Computed values

CaMnSi (I4/mmm) was studied in r²SCAN, where its magnetic moment equals 0.00 μ_B/atom.
YOsIrSi (F-43m) was studied in r2SCAN+rVV10, where its magnetic moment equals 0.00 μ_B/atom.
Cs2LiCoF6 (P-3m1) was studied in r2SCAN+rVV10, where its magnetic moment equals 0.00 μ_B/atom.
Within GGA-PBE, β-gallium monoselenide (P63/mmc) is found to have a magnetic moment of 0.00 μ_B/atom.
Within r²SCAN, ZrTi4N5 (R-3m) is found to have a magnetic moment of 0.00 μ_B/atom.
FeIr4Al3 (I41/amd) was studied in r²SCAN, where its magnetic moment equals 0.58 μ_B/atom.
Within r2SCAN+rVV10, Mn2WO6 (P42/mnm) is found to have a magnetic moment of 0.00 μ_B/atom.
Ra2MgS3 (Pnma) was studied in r2SCANh, where its magnetic moment equals 0.00 μ_B/atom.